ordered CdScIn₀.₅Ga₀.₅O₄ (C2/m, #12), biaxially strained by -3% in the (010) plane, cell otherwise fixed; rev-vdW-DF2; calculated VBM–CBM gap 1.90 eV
C8 Si7 Zr1 (P3m1, #156); HSE06@PBE; calculated smallest valence-to-conduction band gap at the same k-point 1.867 eV